Calculated properties

Q: What does r²SCAN+rVV10 give for a gain peak (mostly the scissor of OH2 bonded to Y) in the infrared difference spectrum (after less before, reacting groups only, field normal to the surface, 20 cm-1 line width) of the step Y-O-H* + HfCl4 → Y-O-HfCl3* + HCl (earlier: YCp3 binds at O-H and loses Cp as CpH, then H2O replaces the grafted group's Cp with OH, releasing CpH (twice)) on α-cristobalite SiO2(101) with 4.9 single silanols per nm² (1.6 nm² cell) (remark: such values missed their lab check in r2SCAN+rVV10; one OH had gained or lost an atom beforehand, which the equation doesn't show; noisy force constants; the product may have lower forms)?
A: The harmonic frequency ω is 1641 1/cm.